Compound  Symmetry  Case  Method  Remark  Electron band mass [m_e]  measured
tetragonal tungsten trioxide  P4/nmm  (100) plane strained biaxially by -1.5%, remaining dimensions unchanged  PBEsol  doubtful  0.24  unstrained WO3 (P21/c): electron mass 0.9 m_e (298 K, approximate value)
WGe2SiO8  C2  -  PBEsol  doubtful  3.63  -
Al₄InP₅  R3m  -3% [0001] uniaxial strain, lateral dimensions fixed  PBE  -  0.35  -
AgAuBi₂K₄  C2/m  (100) biaxial strain, ε = -0.5%  LAK  -  0.23  -
C₂SiTi  P3m1  -  PBEsol  doubtful  0.91  -
LaLiO₆Ti₂  I4̄2m  -  PBE  doubtful  0.74  -
lithium tellurite  Cc  -  mBJ  -  1.40  -
Ca₂LaLiO₁₂Ti₄  I4/mmm  -  LAK  doubtful  0.63  -